Computed values

When TiZrI8 (C2) (-1.5% (100) biaxial strain) is calculated with r²SCAN+D3(BJ), the longest distance from I to its first shell of neighbours is 3.019 Å and the strain normal to the (100) plane is 0.599 %.
When CuBiBr2I2 (P2/m) (at 3 GPa) is calculated with PBE+D3(BJ), the longest distance from I to its first shell of neighbours is 3.025 Å and the change in volume is -10.32 %.